First-principles data

| Crystal | Case | Theory | Remark | min. d(O–Ga), adsorbate O to surface Ga [Å] | Maximum change in O–O bond length upon adsorption [Å] |
|---|---|---|---|---|---|
| O3 on β-Ga2O3(010) with a fluorinated surface of 2.9 terminal and 8.7 bridging F per nm² | non-dissociative adsorption, θ = 0.73 nm⁻² | r²SCAN+rVV10 | the surface is metastable, as it has a lower form | 2.08 | 0.052 |